First-principles data

compound & space group & case & method & remark & static k value & experimental value \\
\hline
CaCl$_2$ & Fm-3m, No. 225 & - & PBE & - & 11 & CaCl2 (deformed rutile, Pnnm): static permittivity 10.5 \\
β-PbF$_2$ & - & biaxial ε$_∥$ = +3%, (111) plane & PBEsol & doubtful & 43 & unstrained PbF2 (cubic, Fm-3m): static permittivity 29.3 \\
ScLuO$_3$ & R3m, No. 160 & - & PBEsol & - & 17 & - \\
GeSi5N8 & I-4 & +3% biaxial strain in the (100) plane & PBEsol & - & 10 & - \\
CdZn3S4 & Pm & -1.6% biaxial strain in the (100) plane & PBEsol & - & 9 & - \\
GaInO$_3$ & R32, No. 155 & - & PBE & - & 16 & - \\
ZnMg$_2$O$_3$ & P-3m1, No. 164 & ε_[0001] = -1.2%, uniaxial & r2SCAN & - & 13 & - \\
TiO$_2$ & Pnma, No. 62 & - & PBE & - & 14 & TiO2 (phase not stated): static permittivity 90 (ceramic, 293 K) \\